crystal, system, theory, binding energy Eb (energy released on pairing) for Mg_Hf′′ + W_Hf^•• -> (Mg_Hf–W_Hf)^× [eV], binding energy Eb (energy released on pairing) for Mg_Hf′′ + W_Hf^• -> (Mg_Hf–W_Hf)′ [eV], binding energy Eb (energy released on pairing) for Mg_Hf′′ + W_Hf^× -> (Mg_Hf–W_Hf)′′ [eV], binding energy Eb (energy released on pairing) for Mg_Hf′′ + W_Hf′ -> (Mg_Hf–W_Hf)′′′ [eV]
m-HfO2, Mg-W pair (Mg_Hf–W_Hf), r2SCAN, 1.15, 0.67, 0.16, -0.27